First-principles data

Formula; Space group; System; Theory; Transition level above valence band (+1/0) [eV]; Transition level below conduction band (+1/0) [eV]
Ba2Y2O5; C2/m; F on O's site, site 2a at 0 0 0; DFT-HSE06; 4.31; 0.04